Simulation summary

r2SCAN+rVV10 predicts that HfSeS in P3m1 (at 600 K) has a phononic part of the thermal conductivity of 4.8 W/m-K, a lattice contribution to thermal conductivity in the isotopically pure limit of 4.8 W/m-K, a lattice thermal conductivity κ_L for 100 nm grains of 3.1 W/m-K, a lattice thermal diffusivity α_L of 2.8 mm²/s, a constant-volume heat capacity of 1.71 MJ/(m³ K) and a C_v-weighted anharmonic phonon linewidth as % of frequency of 6.6.
r2SCAN+U predicts that MnO2 in I4/m (at 300 K) has a κ_ph ∥ a of 36 W/m-K, a lattice thermal conductivity along [010] of 36 W/m-K and a lattice thermal conductivity κ_l in the c direction of 110 W/m-K. In experiments on it, the thermal conductivity is 0.65 W/(m K) (α, 300 K, n-type, hydrothermally synthesized sample).
r2SCAN+rVV10 predicts that AlSe in P63mc (at 300 K) has a phononic part of the thermal conductivity of 24 W/m-K, a lattice contribution to thermal conductivity in the isotopically pure limit of 28 W/m-K, a lattice thermal conductivity κ_L for 100 nm grains of 11 W/m-K, a lattice thermal diffusivity α_L of 16 mm²/s, a constant-volume heat capacity of 1.48 MJ/(m³ K) and a C_v-weighted anharmonic phonon linewidth as % of frequency of 0.61.
r2SCAN predicts that BiPtScO6 (bismuth platinum scandium oxide) in P4_2nm (at 300 K) has a phononic part of the thermal conductivity of 13 W/m-K, a lattice contribution to thermal conductivity in the isotopically pure limit of 13 W/m-K, a lattice thermal conductivity κ_L for 100 nm grains of 7.1 W/m-K, a lattice thermal diffusivity α_L of 5.2 mm²/s, a constant-volume heat capacity of 2.57 MJ/(m³ K) and a C_v-weighted anharmonic phonon linewidth as % of frequency of 1.2.